1. C₁₅H₉Br₃N₂O₄S in #2: r2SCAN+rVV10 N 2p orbital occupancy per atom 3.9, band center ε_2p − E_VBM of occupied N states -5.75 eV, S 3p orbital occupancy per atom 1.6, band center ε_3p − E_VBM of occupied S states -7.69 eV, Br 4p orbital occupancy per atom 5.0, band center ε_4p − E_VBM of occupied Br states -2.61 eV
2. LaIrGaN in P4/nmm: r2SCAN meta-GGA Vzz at the La nucleus -13.4 ×10²¹ V/m², electric field gradient asymmetry η at the lanthanum nucleus 0.00, magnitude of the La quadrupole coupling constant 66.6 MHz, max. NQR freq. (La) 14.3 MHz, Vzz at the Ga nucleus -4.59 ×10²¹ V/m², electric field gradient asymmetry η at the gallium nucleus 0.00
3. Sr₂Pb₂DyCu₃O₈ in #123: r2SCAN+U Cu 3d orbital occupancy per atom 9.3, band center ε_3d − E_VBM of occupied Cu states -3.56 eV, O 2p orbital occupancy per atom 5.1, band center ε_2p − E_VBM of occupied O states -2.89 eV
4. La5Cu5O13 in P4/m: HSE06 hybrid DFT highest Cu on-site moment magnitude within atom-centered spheres 0.92 Bohr magnetons
5. TiTaV4 in F-43m: r2SCAN meta-GGA E_f 0.00 eV atom⁻¹
6. La₃Sc in #139: r2SCAN meta-GGA La 5d partial density of states at the Fermi level per eV per La atom 1.07, La 4f partial density of states at the Fermi level per eV per La atom 0.12, Sc 3d partial density of states at the Fermi level per eV per Sc atom 1.17
7. Sc₂Rh₅CuSi₂ in #127: r2SCAN meta-GGA Rh–Si nearest-neighbor distance 2.35 angstrom, Rh–Cu nearest-neighbor distance 2.63 angstrom, Sc–Si nearest-neighbor distance 2.64 angstrom
8. C₁₆H₁₈O₃ in #4: r2SCAN+rVV10 elastic constant C44 9.0 GPa, elastic constant C55 13.4 GPa, elastic constant C66 11.4 GPa, elastic constant C15 6.1 GPa, elastic constant C25 -1.9 GPa, elastic constant C35 5.7 GPa